monoclinic VMo3S6Se2 (space group Pm) by GFN1-xTB (tight binding) (remark: doubtful: it relaxed to a cell whose proportions differ from the given one's by over 8%) -> mean atomic volume 17.4 Å3/atom
cubic Mn7PbO12 by r2SCAN meta-GGA -> net spin moment 1.35 μB per atom